Simulation summary

When a (11-20) film of AuPdSn2 (about 8 Å thick, with Pb for the outermost Sn) is calculated with DFT-PBE, the average nearest-neighbour interatomic distance is 2.770 Å, the thickness excluding van der Waals radii is 6.724 Å and the distance from a substituted site to the nearest host atom in the film is 2.900 Å.